[DFT-PBEsol] cubic Li3Bi (remark: doubtful): orientation-averaged phonon thermal conductivity at 300 K = 2.643 W m-1 K-1, mean phonon thermal conductivity κph at 300 K, excluding phonon-isotope scattering = 2.656 W m-1 K-1
[MACE-MPA-0 (machine-learned potential)] ZnWF6 (space group R-3): mean atomic volume = 14.8 Å3/atom
[DFT-PBEsol] NbRuAs (space group F-43m, cubic): enthalpy of formation = -0.48 eV atom⁻¹
[PET-MAD-S 1.6 (machine-learned potential)] Hf2GaSb3 (space group P-4m2), at 6 GPa (remark: without LO-TO splitting): ω_max(Γ) = 208 cm^-1
[HSEsol+SOC] YRh3P (space group I4mm, tetragonal): calculated band gap Eg = 0.00 eV
[PBEsol+DMFT] MoPt2 (space group Immm): largest lasting magnetic moment of any d shell in the paramagnetic regime = 0.135 μ_B, maximum short-time (τ = 0) d-shell moment = 1.787 μ_B, ratio of the quasiparticle effective mass to the band mass = 1.082
[DFT-r2SCAN] L12 YAl3 (space group Pm-3m) (remark: without LO-TO splitting): ω_max(Γ) = 304 cm^-1
[PET-MAD-S 1.6 (machine-learned potential)] AgAu5Sn2 (space group I4/mmm): elastic tensor component C11 = 96.06 GPa, elastic tensor component C12 = 105.2 GPa, elastic tensor component C13 = 97.65 GPa, elastic tensor component C33 = 122.2 GPa, elastic tensor component C44 = 9.04 GPa
[DFT-PBEsol] BiSO3F (space group P21/m): unit-cell parameter a = 4.553 Å, b-axis length = 7.100 Å, lattice constant c = 6.504 Å, mass per unit volume = 4.893 g/cm3, average nearest-neighbor distance = 1.769 Å, lattice parameter β (conventional cell) = 95.93 °
[DFT-PBEsol] ZrMo2NbN4 (space group P4/mmm, tetragonal): mean atomic volume = 10.5 Å3/atom
[EAM (force field)] Zr6WPt (space group I4/mmm, tetragonal), at a pressure of 1.5 GPa (remark: doubtful: it relaxed to a cell whose proportions differ from the given one's by over 8%): mean atomic volume = 20.9 Å3/atom
[PBEsol+SOC] MoCo2 (space group Fd-3m, cubic): average DOS within approximately ±0.2 eV of the Fermi level = 1.642 states/eV per atom, largest local spin magnetic moment μ_spin = 0.831 μ_B, largest absolute orbital contribution to an atom's magnetic moment = 0.053 μ_B